First-principles data

compound & symmetry & case & theory & result \\
\hline
2H-TaS2 & P63/mmc & Cl substituting for S, 2.78% Cl & PBE+D3(BJ) & lattice parameter a 3.300 Å; lattice constant c 11.80 Å; mean dopant-site bond length (CN = 3) 2.571 Å; atomic volume change ΔΩ/Ω0 0.502 % \\
TaNiSi & F-43m, #216 & - & PBEsol & lattice parameter a 5.611 Å \\